DFT results

HSE06 run on BaCdP₂O₇ (space group P1̄), neutral vacancy on the P sublattice (V_P) (site 1 of 2), calculated in a cell of 44 atoms finished: theoretical width of the largest electronic gap close to E_F = 3.508 eV, theoretical HOMO-LUMO energy gap ΔE_HL = 3.508 eV, total magnetic moment per cell = 1 μ_B, maximum site-projected spin moment = 0.323 μ_B
PBEsol run on SrCoGe₂(112̄0) surface (space group R3̄m), thickness t = 6.0 Å (remark: doubtful) finished: net magnetic moment μ = 0.09 μ_B/atom